First-principles data

Q: What does DFT (PBEsol) give for ZrTiPt2Si2 in Pmc21?
A: The calculated band gap is 0.00 eV.